Computed values

HSE06 ΔSCF on r2SCAN geometries gives B on Al's site next to O on N's site in wurtzite AlN [P63mc] (charge -1, atom: B with 3 N at 1.66 to 1.69 Å and 2 Al at 2.19 to 2.20 Å, part of the defect) (remark: such values missed their lab check, which had only other elements) a core-level B 1s binding-energy shift (relative to B on Al's site at charge 0) of -3.20 eV.
r2SCAN-D4//ωB97X-D3(BJ) predicts that gaseous WH2F (name: fluorodihydridotungsten) (remark: the doublet is spin-contaminated, so the true gap may differ much) has an electronic energy of the doublet relative to the quartet of 0.42 eV.
ωB97M-V without VV10//ωB97X-D3(BJ) gives gaseous InMe(NEtMe) (name: (ethylmethylamido)(methyl)indium) a dipole moment of 0.29 D.
r2SCAN+rVV10 gives the reaction H2S(g) → SH* + H* (dissociative adsorption) at the two atoms of one dimer (bare Ge and bare Ge) on H-terminated Ge(001)-(2×1) except at the reaction site (2.56 nm² surface cell) a length of the new S-Ge bond in the product of 2.25 Å and a length of the new H-Ge bond in the product of 1.54 Å.
binary-encounter-Bethe (BEB) theory on Hartree-Fock orbitals with an ωB97M-V threshold predicts that gaseous Te(CF3)2 (name: bis(trifluoromethyl)tellurium) (remark: not checked against measurements) has a peak total electron-impact ionization cross section of 12.0 Å² and an electron energy at the peak of the ionization cross section of 104 eV.
r2SCAN+rVV10 gives polar orthorhombic (Pca21) HfO2 with Gd on 3.12% of the cation sites and Ta on 3.12% of the cation sites (stress-free, one quasi-random Hf30GdTaO64 cell) (remark: not checked against measurements) a Hill bulk modulus of 224 GPa and a Hill shear modulus of 118 GPa.
RPBE predicts that a 5-atom Mo cluster on the bare TiC(100) surface (lowest-energy geometry found, no chemical reaction with the support) (remark: the same calculation in r2SCAN+rVV10 missed its lab check; rests on an intact structure that is metastable against reacting with the surface) has an energy to split into adsorbed clusters of 3 and 2 atoms of 2.31 eV.
LC-ωPBE-D3(BJ)/SMD//B3LYP-D4 predicts that the aqueous oxidation of the Ge-Ge bond of GeH2(GeH3)-GeH3 (a cluster model of germanium) by H2O2 with HF (concerted oxidation pathway, 3 extra explicit waters, 1 mol L⁻¹ pre-associated etchant) (remark: this method missed its lab check; B3LYP-D4 and ωB97M-V disagree, so the saddle may be misplaced; ωB97M-V's barriers for Ge and SiGe are far above those from measured etch rates) has a Gibbs energy barrier at 25 °C (largest rise from the reactants or any minimum reached first) of 196.3 kJ/mol and a log10 of the Eyring rate per bond in s⁻¹ (25 °C, 1 mol/L of preassociated etchant) of -21.6.